Computed values

* diamond (carbon), $\mathrm{Be_{C}}$–$\mathrm{Sn_{C}}$ pair, charge -1, spin 1/2, about C3v symmetry, nucleus: Sn with 6 C at 1.93 to 2.46 Å and 1 Be at 1.96 Å, part of the defect, 1.96 Å from the atom with the most spin: PBEsol on HSE06 geometries (remark: the isotropic part lacks core polarization) isotropic ¹¹⁹Sn hyperfine coupling constant A$_{iso}$ -5522 MHz, ¹¹⁹Sn dipolar hyperfine coupling T (A∥ = a$_{iso}$ + 2T) -312 MHz
* the reaction Al(CH3)2Cl* → Al(CH3)2* + Cl* on Al-terminated RuAl(100) precovered with 1.9 PF3 per nm², 1.07 nm² cell: r2SCAN+rVV10//rev-vdW-DF2 (remark: the same calculation in rev-vdW-DF2 missed its lab check on clean surfaces' barriers) transition-state energy relative to the gas-phase reactant -1.66 eV, coverage-induced shift of the transition-state energy from its clean-surface value, both relative to the gas phase -0.38 eV
* gallium arsenide (GaAs) (F$\bar{4}$3m), ordered alloy with Si substituting for 1 of 8 Ga atoms, F$\bar{4}$3m Ga$_{7}$SiAs$_{8}$ cell, zero net charge, (111)[11$\bar{2}$] shear deformation with all other strains free to relax: DFT-r2SCAN strain energy at 42% shear strain 211.1 meV/atom, strain energy at 43.8% shear strain 225.9 meV/atom, strain energy at 44.6% shear strain 233.3 meV/atom
* polar o-phase (Pca21) HfO$_{2}$ (101) film with 8 layers of metal ions and vacuum on both sides, polar c axis, 3 O replaced with F (2 F per O) on each face of a 36 Å² surface cell: r2SCAN on r2SCAN+rVV10 geometries (remark: not checked against measurements; includes the effect of the field from its faces' net charge; it may have no barrier to the lower form; only metastable) excess energy normalised to surface area, averaged over both sides, taking the crystal and free HF and H$_{2}$O at 0 K as zero -0.959 J m-2, relative energy (references: monoclinic P21/c bulk, free HF and free H$_{2}$O, 0 K) -210.6 meV per cation